r²SCAN ΔSCF on r²SCAN+rVV10 geometries predicts that an N atom (in C9H17N2Zr; bonded to 2 C and Zr; accepting an H bond from N; one of 2 alike) of the adsorbed product of the step N-H* + ZrCp(NMe2)3 → N-Zr(C5H5)(NMe2)2* + HNMe2 on β-Si₃N₄ (0001) facet functionalized with NH₂ at 6.0/nm² and NH at 6.0/nm² (coverage 0.67 per nm²) (remark: not checked against measurements; the product may have lower forms) has a XPS chemical shift of N 1s relative to nitrogen bonded to 2 C and Zr in gaseous cyclopentadienyl tris(dimethylamino)zirconium of -1.06 eV, an initial-state part of the N 1s shift (relative to N bonded to 2 C and Zr in gaseous ZrCp(NMe2)3) of -0.28 eV and a final-state (screening) part of the N 1s shift (relative to N bonded to 2 C and Zr in gaseous ZrCp(NMe2)3) of -0.78 eV.

r²SCAN ΔSCF on r²SCAN+rVV10 geometries predicts that an N atom (in a molecule with no bond to the surface; bonded to N and C) of intact adsorbed benzotriazole on amorphous SiO2 with 4.1 Si-CH3 per nm² (coverage 0.69 per nm²) (remark: not checked against measurements; one small patch, and a learned potential made the glass) has a core-level N 1s binding-energy shift (relative to N bonded to N and C in gaseous benzotriazole) of -1.26 eV, an initial-state part of the N 1s shift (relative to N bonded to N and C in gaseous benzotriazole) of -0.36 eV and a final-state (screening) part of the N 1s shift (relative to N bonded to N and C in gaseous benzotriazole) of -0.90 eV.